First-principles data

r2SCAN+rVV10 gives the reaction SnCl2(g) → SnCl2* (addition to dangling bonds; the Sn atom bridges the two sites) at the two atoms of one dimer (bare Ge and bare Ge) on otherwise saturated H/Si(001)-(2×1) surface (2.36 nm² supercell) a length of the new Sn-Ge bond in the product (shorter of two) of 2.63 Å and a length of the new Sn-Ge bond in the product (longer of two) of 2.64 Å.